DFT results

| formula | symmetry | system | theory | result |
|---|---|---|---|---|
| RuO2 | C2/m | (001) surface, 10.8 Å film | MACE-MPA-0 (machine-learned potential) | γ_surf 0.74 J/m2 |
| Sc3RuGa3Ge2 | P31m | neutral Sc interstitial, 54-atom cell | r²SCAN | mean density of states in a window of roughly ±0.4 eV centred on EF 0.327 states/eV per atom |